DFT results

SevenNet-l3i5 (machine-learned potential) run on tetragonal Al5Ni [#140] finished: shear modulus (VRH average) = 30.18 GPa, E_VRH = 82.12 GPa, elastic tensor component C11 = 138.1 GPa, elastic tensor component C12 = 75.74 GPa, elastic tensor component C13 = 69.64 GPa, elastic tensor component C33 = 180.5 GPa